First-principles data

At the HSE06 hybrid DFT level, tetragonal CuCs5O2Te in P4/mmm (at 0.5 GPa) shows a computed lowest direct band-gap energy E_dir of 1.960 eV.
At the DFT (PBEsol) level, hexagonal Ti5In in P-6m2 (at 10 GPa) shows a V/N of 16.3 Å3/atom.
According to BEEF-vdW, orthorhombic NiZrSi in Imma has a DOS near EF (about ±0.2 eV) of 0.962 states/eV per atom.
At the HSE06 hybrid DFT level, NaAgZnSiTe4 in I-4 shows a computed bandgap energy of 2.12 eV.
According to PBEsol+DMFT, trigonal MoBaAsO6 in P312 has a largest local d moment surviving at long times in the paramagnet of 0.774 μB and a largest instantaneous d-shell moment m_inst of 1.633 μB.
According to MACE-MPA-0 (machine-learned potential), WV3C4 in Pmm2 has a lowest Γ-point phonon frequency excluding acoustic modes (imaginary reported as negative) of 152.2 1/cm.
According to SCAN+rVV10, Ti2Cr2CN in Imma has a DOS near EF (about ±0.4 eV) of 0.442 states/eV per atom and a mixing energy relative to TiCrN and TiCrC in the P4/nmm structure of -7.878 meV atom⁻¹.
According to DFT (PBEsol), monoclinic PbBaC4N4S4 in C2 (remark: doubtful) has a CBM effective mass of 0.86 m₀.
At the PET-OMat-S (machine-learned potential) level, trigonal Cu2PbSrP2 in P-3m1 shows a V/N of 20.6 Å3/atom.
According to HSE06 hybrid DFT, Mg3Rh2PtIn3 in P-62m has a computed bandgap energy of 0.00 eV.
According to DFT-LDA, YSeF in P63mc has a CBM effective mass of 1.08 m₀.
According to SCAN+rVV10, monoclinic Zn4MgSe2STe2 in Cm (remark: doubtful: it includes the strain energy of another functional's geometry) has a mixing energy relative to MgZn4Se3Te2 and MgZn4S3Te2 in the Cm structure of 2.190 meV atom⁻¹.
At the rVV10 level, tetragonal SnCdLiNaTe4 in I-4 shows a formation enthalpy of -0.51 eV atom⁻¹.
At the DFT (PBEsol) level, monoclinic AuLaTe2 in C2/m shows a formation enthalpy of -0.87 eV atom⁻¹.
According to DFT (PBEsol), rhombohedral NbScSr2O6 in R-3 has a lowest Γ-point phonon frequency excluding acoustic modes (imaginary reported as negative) of -39.61 1/cm, an average high-frequency dielectric constant of 4.975, a polarization-averaged long-wavelength refractive index of 2.231 and a birefringence (ne − no) of -0.021.
At the DD-r2SCANH level, tetragonal Al2MgSe4 in I-42m (+3% biaxial strain in the (001) plane) shows a computed bandgap energy of 3.64 eV.
According to HSE06 hybrid DFT, tetragonal Sn4Se5 in I4/m (on the lattice of Sn4S5) has a computed bandgap energy of 0.00 eV.
At the mBJ level, Na2SrPbCl6 in R3 (+1.12% shear strain between [11-20] and [1-100]) shows a computed bandgap energy of 5.63 eV.
At the HSE06 hybrid DFT level, chalcopyrite CuBSe2 in I-42d (-4.5% biaxial strain in the (100) plane) shows a computed bandgap energy of 2.05 eV.
At the PET-OMat-S (machine-learned potential) level, monoclinic RuNiPd8V2 in C2/m (+1.6% uniaxial strain along [010]) shows a lowest Γ-point phonon frequency excluding acoustic modes (imaginary reported as negative) of -65.37 1/cm.
According to MGGAC, Sb2S2Te in R3m has a computed bandgap energy of 0.99 eV.
According to HSE06 hybrid DFT, tetragonal InAu2CaS4 in I-42m has a formation enthalpy of -0.70 eV atom⁻¹.
At the HSE06 hybrid DFT level, ramsdellite TiO2 in Pnma (at 10 GPa) shows a computed lowest direct band-gap energy E_dir of 4.440 eV. Experiment gives TiO2 (anatase, I41/amd) at ambient pressure a smallest direct gap of 3.5 eV.
At the LDA (VWN) level, TeO2 in Aea2 shows a DOS near EF (about ±0.2 eV) of 0.043 states/eV per atom.
At the HSE06+D3(BJ) level, Au2BrI in P42cm (remark: doubtful: it relaxed to a cell whose proportions differ from the given one's by over 8%) shows a V/N of 29.0 Å3/atom.
At the QSGW level, orthorhombic silicon diselenide (SiSe2) in Ibam (at 2 GPa) shows a computed bandgap energy of 3.23 eV. Experimentally, SiSe2 (phase not stated) at ambient pressure has a band gap of 2.4 eV.
According to r2SCAN meta-GGA, MgCd5S6 in Cm (-1.2% biaxial strain in the (010) plane) has a lowest Γ-point phonon frequency excluding acoustic modes (imaginary reported as negative) of 42.22 1/cm, an average high-frequency dielectric constant of 5.117 and a polarization-averaged long-wavelength refractive index of 2.262.
At the PBEsol+SOC level, Ba3FeBi2O9 in P-3m1 shows a DOS near EF (about ±0.4 eV) of 0.145 states/eV per atom, a highest spin moment of any atom of 3.523 μB and a largest single-atom μ_orb (magnitude) of 0.037 μB.
According to DFT (PBEsol), tetragonal Zr2TaCN2 in I4mm has a lowest Γ-point phonon frequency excluding acoustic modes (imaginary reported as negative) of 138.1 1/cm.
According to HSE06 hybrid DFT, pyrochlore lutetium titanate in Fd-3m (at 4.5 GPa) has a computed lowest direct band-gap energy E_dir of 4.371 eV.
According to r2SCAN meta-GGA, tetragonal RhVNb2 in P4/mmm (+4.5% biaxial strain in the (001) plane) has a V/N of 16.5 Å3/atom.
At the AM05 level, HfTeH2 in Pmn21 (remark: doubtful: it includes the strain energy of another functional's geometry) shows a formation enthalpy of -0.55 eV atom⁻¹.